- Ba2CaInTe5 [Cmc21]: r2SCAN+rVV10 total DOS at the Fermi energy calculated with SOC 0.43 per eV per atom
- Sc₅Pt₂As [I4/mcm]: DFT (r2SCAN) total DOS at the Fermi energy calculated with SOC 0.65 per eV per atom
- Au₂Zn₃ [Fdd2]: DFT (r2SCAN) total DOS at the Fermi energy calculated with SOC 0.23 per eV per atom
- Ta₅GaAlSn [Fmmm]: DFT (r2SCAN) total DOS at the Fermi energy calculated with SOC 0.60 per eV per atom
- Sc₂FePt₃Si₄ [P4̄m2]: DFT (r2SCAN) total DOS at the Fermi energy calculated with SOC 0.47 per eV per atom, cohesive energy per atom with spin-orbit coupling (SOC) 5.57 eV atom⁻¹
- Ba₃Pt₂In₃ [Cmcm]: DFT (r2SCAN) total DOS at the Fermi energy calculated with SOC 0.68 per eV per atom
- Ca3Au9Si2 [Pnnm]: DFT (r2SCAN) total DOS at the Fermi energy calculated with SOC 0.33 per eV per atom
- Sr2Ir2Si2B [C2/m]: DFT (r2SCAN) total DOS at the Fermi energy calculated with SOC 0.30 per eV per atom
- RhPtAu₂Bi₆ [P2₁/c]: r2SCAN+rVV10 total DOS at the Fermi energy calculated with SOC 0.46 per eV per atom
- LiAu₂ [Cmcm]: DFT (r2SCAN) total DOS at the Fermi energy calculated with SOC 0.21 per eV per atom
- Y3P2Te [P-3m1]: DFT (r2SCAN) total DOS at the Fermi energy calculated with SOC 0.22 per eV per atom
- CoRh2Te2 [Ibam]: DFT (r2SCAN) total DOS at the Fermi energy calculated with SOC 0.61 per eV per atom